Calculated properties

Q: What does LDA give for C<sub>27</sub>H<sub>22</sub>N<sub>2</sub>O [P-1, #2] (at 3 GPa)?
A: The harmonic average of the effective mass of holes over crystal directions is 1.984 mₑ.

Q: What does r2SCAN give for Ba<sub>2</sub>TlVO<sub>6</sub> [R-3, #148] (remark: doubtful)?
A: The harmonic average of the effective mass of holes over crystal directions is 0.786 mₑ.